First-principles data

| Formula | Symmetry | Theory | Remark | Result |
|---|---|---|---|---|
| InYS2 | R-3m, #166 | WC | - | directionally averaged hole effective mass (harmonic mean) 0.272 m_0; G_VRH 29.38 GPa; Hill-averaged Young's modulus 74.10 GPa; second-order elastic constant C11 89.76 GPa; second-order elastic constant C12 24.77 GPa |
| Ca2MnO3 | P-3m1 | DFT-LDA | doubtful | directionally averaged hole effective mass (harmonic mean) 3.637 m_0 |